Calculated properties

[SevenNet-l3i5 (machine-learned potential)] Ti4VN4 in I4/m (remark: without LO-TO splitting): highest optical phonon frequency at Γ = 599 cm^-1